formula, system, method, remark, distance from O to its nearest bonded Al neighbour [Å], longest O–Al bond length [Å], length of the O-Ti bond to the adsorbed species [Å]
hydroxylated α-Al2O3(0001) slab carrying 15.3 bridging OH groups per square nanometer of surface, "surface O atom (bonded to 2 Al, and to Ti of the adsorbate; level with the adsorbate-free surface's top heavy atom) beside the adsorbed product of the step O-H* + Ti(OiPr)4 → O-Ti(OiPr)3* + iPrOH, 0.73 nm⁻² coverage", r²SCAN+rVV10, the product may have lower forms, 1.81, 1.92, 1.87